Calculated properties

Li5Fe4SiO4(PO4)3 (P1), element: Li | r2SCAN+U | mean binding energy E_b of the Li atoms 3.46 eV | average potential vs. Li metal for complete Li removal 3.46 V | Li-induced volumetric strain with respect to the empty framework -14.5 % | energy of the fully Li-extracted structure relative to competing phases 107 meV/atom | gravimetric energy density as a cathode for Li-ion batteries 730 Wh/kg
Fe1 Li2 O12 P4 (C2, No. 5), element: Li | HSE06 | mean binding energy E_b of the Li atoms 5.01 eV | average potential vs. Li metal for complete Li removal 5.01 V | Li-induced volumetric strain with respect to the empty framework 5.5 % | energy of the fully Li-extracted structure relative to competing phases 134 meV/atom | computed bandgap after full lithium extraction 2.45 eV
Li2V(PO4)F2 (Pna21), element: Li | r2SCAN+U | mean binding energy E_b of the Li atoms 4.27 eV | average potential vs. Li metal for complete Li removal 4.27 V | Li-induced volumetric strain with respect to the empty framework 3.1 % | energy of the fully Li-extracted structure relative to competing phases 87 meV/atom | gravimetric energy density as a cathode for Li-ion batteries 1158 Wh/kg
Li1 Mn1 O4 Rh1 (P4122, No. 91), element: Li | HSE06 | mean binding energy E_b of the Li atoms 4.85 eV | average potential vs. Li metal for complete Li removal 4.85 V | Li-induced volumetric strain with respect to the empty framework -0.3 % | computed bandgap after full lithium extraction 1.57 eV
Li7Mn20O40 (Cm), element: Li | r2SCANh | mean binding energy E_b of the Li atoms 4.28 eV | average potential vs. Li metal for complete Li removal 4.28 V | Li-induced volumetric strain with respect to the empty framework 5.6 % | energy of the fully Li-extracted structure relative to competing phases 137 meV/atom | computed bandgap after full lithium extraction 1.60 eV
LiMnTiO4 (P3121), element: Li | r2SCAN+U | mean binding energy E_b of the Li atoms 3.98 eV | average potential vs. Li metal for complete Li removal 3.98 V | Li-induced volumetric strain with respect to the empty framework 6.8 % | energy of the fully Li-extracted structure relative to competing phases 158 meV/atom | largest strain induced by complete lithium deinsertion 2.6 %
Fe6 Li9 Mn1 O32 P8 (Pm, No. 6), element: Li | r2SCAN+U | mean binding energy E_b of the Li atoms 4.13 eV | average potential vs. Li metal for complete Li removal 4.13 V | Li-induced volumetric strain with respect to the empty framework 6.7 % | energy of the fully Li-extracted structure relative to competing phases 90 meV/atom | gravimetric energy density as a cathode for Li-ion batteries 823 Wh/kg
LiNi3O4 (I41), element: Li | r2SCAN+U | mean binding energy E_b of the Li atoms 4.09 eV | average potential vs. Li metal for complete Li removal 4.09 V | Li-induced volumetric strain with respect to the empty framework 3.4 % | energy of the fully Li-extracted structure relative to competing phases 114 meV/atom | largest strain induced by complete lithium deinsertion 5.9 %